Simulation summary

Crystal, System, Functional, Remark, net Rh GPC at 200 °C [atoms/nm²], net Rh GPC at 300 °C [atoms/nm²], net Rh GPC at 400 °C [atoms/nm²]
Rh(100) surface under thermal ALD of Rh with [RhCl(CO)2]2 and NH3 supplied in turn, "doses: 10 Pa for 2 s then 100 Pa for 10 s, with 5 s purges", a mean-field microkinetic model on RPBE//rev-vdW-DF2 (worse than guessing on published processes), "this model missed its lab check; depends on steps whose barriers are unknown; the model has no sink for the precursor's carbon, so any that stays limits growth; saturation is unsure, as dense layers rebuild the surface; unlimited, CVD-like growth from an endless supply of gas", 2.6, 320, 6300